DFT results

Within optB86b-vdW on r²SCAN geometries, Mg interstitial migration in Ti2AlN [P6_3/mmc] (remark: not checked against measurements; a structure wasn't relaxed in its final electronic state) is found to have an in-plane migration barrier, (001) plane of 0.31 eV, an upper-bound activation energy for migration in three dimensions of 7.15 eV and a highest saddle-point energy along the Mg diffusion path relative to bulk Mg of 3.52 eV.
Pt interstitial migration in Ta2AlC [P6_3/mmc] was studied in optB86b-vdW on r²SCAN geometries (remark: not checked against measurements), where its in-plane migration barrier, (001) plane equals 0.58 eV, its upper-bound activation energy for migration in three dimensions equals 10.81 eV and its highest saddle-point energy along the Pt diffusion path relative to bulk Pt equals 0.47 eV.
Within r²SCAN, vanadium interstitial migration in NbSi2 [P6_222] (remark: not checked against measurements) is found to have a barrier to long-range 3D migration of 1.10 eV and a highest saddle-point energy along the V diffusion path relative to bulk V of 4.40 eV.
In migration by the interstitial mechanism in W2C [P-31m] was studied in RPBE on r²SCAN geometries (remark: not checked against measurements), where its in-plane migration barrier, (001) plane equals 0.90 eV, its barrier to long-range 3D migration equals 2.32 eV and its highest saddle-point energy along the In diffusion path relative to bulk In equals 8.91 eV.
Zn migration by the vacancy mechanism in Mo2C [Pbcn] (on Mo's site, paired with a vacancy of Mo, axes a < c < b) was studied in PBEsol on r²SCAN geometries (remark: not checked against measurements; activation energies built on it missed their lab check), where its E_m along [001] equals 2.87 eV, its upper-bound activation energy for migration in three dimensions equals 2.94 eV and its peak energy of the highest impurity–vacancy exchange step, measured from the most strongly bound impurity–vacancy pair equals 2.76 eV.
Within r²SCAN, diffusion of the pair of substitutional S and a vacancy on Ni sites along the coincidence interface of NiAl(110) with Si-terminated 3C-SiC(111) (matched at 10:14 surface cells, rotated by 10.9°, SiC strained by 1.4% and -0.6%) (remark: this method missed its lab check; an idealized interface) is found to have an activation energy for migration along [001] of 3.52 eV, an activation energy for migration along [1-10] of 3.52 eV, an excess migration barrier over bulk for the easiest direction of 0.64 eV and a migration barrier in the easiest direction minus the bulk's, plus the segregation energy of -2.06 eV.
Mn migration by the vacancy mechanism in Ru2Al3 [I4/mmm] (on Ru's site, paired with a vacancy of Ru) was studied in optB86b-vdW on r²SCAN geometries (remark: not checked against measurements; an upper bound; activation energies built on it missed their lab check), where its in-plane migration barrier, (001) plane equals 3.11 eV, its upper-bound activation energy for migration in three dimensions equals 5.88 eV and its peak energy of the highest impurity–vacancy exchange step, measured from the most strongly bound impurity–vacancy pair equals 2.38 eV.
Within RPBE, diffusion of the interstitial O along the (112)[1-10] symmetric tilt grain boundary in C11b WSi2 (remark: not checked against measurements; some host atoms leave their sites in the lowest form) is found to have an activation energy for migration along [1-10] of 0.93 eV, an activation energy for migration along [11-1] of 1.16 eV, an excess migration barrier over bulk for the easiest direction of 0.05 eV and a migration barrier in the easiest direction minus the bulk's, plus the segregation energy of -1.82 eV.
Within r²SCAN, vacancy-mediated Be diffusion in ZrN [Fm-3m] (occupying the Zr lattice site, associated with a missing Zr atom) (remark: not checked against measurements; activation energies built on it missed their lab check) is found to have a barrier to long-range 3D migration of 3.22 eV and a peak energy of the highest impurity–vacancy exchange step, measured from the most strongly bound impurity–vacancy pair of 0.79 eV.
Cr migration by the vacancy mechanism in IrAl [Pm-3m] (on Ir's site, paired with a vacancy of Ir) was studied in RPBE on r²SCAN geometries (remark: not checked against measurements; an upper bound; activation energies built on it missed their lab check), where its barrier to long-range 3D migration equals 4.40 eV and its peak energy of the highest impurity–vacancy exchange step, measured from the most strongly bound impurity–vacancy pair equals 2.57 eV.
Within PBEsol on r²SCAN geometries, vacancy-mediated Co diffusion in IrSi [Pnma] (substitutional on the Ir site, paired with an Ir vacancy, b < a < c setting) (remark: not checked against measurements; activation energies built on it missed their lab check) is found to have an E_m along [010] of 2.88 eV, an upper limit of the migration energy within the (100) plane of 3.09 eV, an upper-bound activation energy for migration in three dimensions of 3.29 eV and a peak energy of the highest impurity–vacancy exchange step, measured from the most strongly bound impurity–vacancy pair of 2.79 eV.
Within optB86b-vdW on r²SCAN geometries, vacancy-mediated Mn diffusion in Os [P6_3/mmc] (occupying the Os lattice site, associated with a missing Os atom) (remark: not checked against measurements) is found to have an in-plane migration barrier, (001) plane of 2.73 eV, an upper-bound activation energy for migration in three dimensions of 2.80 eV, a peak energy of the highest impurity–vacancy exchange step, measured from the most strongly bound impurity–vacancy pair of 1.68 eV and an impurity–vacancy binding energy (positive if attractive) of -0.14 eV.